## CaScHf2N4(110) surface (Imma), 6.9 Å thin film
LDA results
E_vac − EF: 2.3 eV

## Pt2AgB (P21/m), (100) surface, 11.2 Å film
r²SCAN+SOC results
E_vac − EF: 5.1 eV

## Mg4Pd2GaAl (P-6m2), (11-20) surface, 10.9 Å film
BEEF-vdW results
E_vac − EF: 4.4 eV

## Pd3Cu2(110) surface (P4/mmm), 7.7 Å thin film
optB88-vdW results
E_vac − EF: 5.2 eV

## La6NiSn2(111) surface (Fm-3m), 5.9 Å thin film
SG4 results
E_vac − EF: 2.7 eV

## Co2NiCu (R3m), (11-20) surface, 3.7 Å film
r2SCAN results
E_vac − EF: 4.3 eV

## Ta2WCu(110) surface (P4/mmm), 9.2 Å thin film
HSE03 results
E_vac − EF: 4.8 eV

## TiRh2, film with its surfaces parallel to the (010) planes, thickness ≈ 8 Å, Ir substituted for the outermost Rh
vdW-DF3-opt2 results
E_vac − EF: 4.9 eV